DFT results

HfSSe [P3m1] / r2SCAN+D3(BJ) / atomic volume 23.6 Å^3/atom